First-principles data

θ-Al2O3 (C2/m, No. 12), Ga–Si defect pair (GaAl–SiAl), charge 0, spin 1/2, on the Al site with 4 O at a mean 1.77 Å and the Al site with 4 O at a mean 1.77 Å, about C1 symmetry, nucleus: O with 2 Al at 1.82 to 1.83 Å and 1 Ga at 1.84 Å, 3.34 Å from the atom with the most spin | DD-PBE0 on HSE06 geometries (remark: this charge is never the stable one) | isotropic ¹⁷O hyperfine coupling a: -85.1 MHz | axial ¹⁷O hyperfine coupling b (A∥ = a + 2b): -8.66 MHz | quadrupole coupling eQVzz/h of ¹⁷O: 3.50 MHz | net spin on the atom (in its Voronoi cell): 0.061 electrons
o-HfO2 (Pca2_1, No. 29), Si–Y defect pair (SiHf–YHf), charge 0, spin 1/2, about C1 symmetry, nucleus: O with 2 Hf at 1.99 to 2.05 Å and 1 O at 2.19 Å, with the most spin | PBEsol on HSE06 geometries (remark: a lower, rearranged state exists; the electron may be partly the host's own) | isotropic ¹⁷O hyperfine coupling a: -25.6 MHz | axial ¹⁷O hyperfine coupling b (A∥ = a + 2b): -78.4 MHz | quadrupole coupling eQVzz/h of ¹⁷O: -7.99 MHz | net spin on the atom (in its Voronoi cell): 0.501 electrons
monoclinic ZrO2, F–Ge defect pair (FO–GeZr), charge 0, spin 1/2, on the O site with 3 Zr at a mean 2.09 Å, about C1 symmetry, nucleus: O with 1 Ge at 1.89 Å and 3 Zr at 2.18 to 2.32 Å, 1.89 Å from the atom with the most spin | r2SCAN on HSE06 geometries (remark: this charge is never the stable one; in a test radical the isotropic part was over 25% off the all-electron value) | isotropic ¹⁷O hyperfine coupling a: -29.3 MHz | axial ¹⁷O hyperfine coupling b (A∥ = a + 2b): -7.17 MHz
HfZrO4 (Pc), F on O's site next to Ga on Hf's site, polar orthorhombic phase, Hf and Zr in alternate (001) planes, charge -1, spin 1/2, on the O site with 2 Hf and 1 Zr at a mean 2.11 Å, about C1 symmetry, nucleus: O with 2 Zr at 2.07 to 2.14 Å and 1 Hf at 2.10 Å, 2.77 Å from the atom with the most spin | r2SCAN on HSE06 geometries (remark: this charge is never the stable one; in a test radical the isotropic part was over 25% off the all-electron value) | isotropic ¹⁷O hyperfine coupling a: -43.6 MHz | axial ¹⁷O hyperfine coupling b (A∥ = a + 2b): -3.88 MHz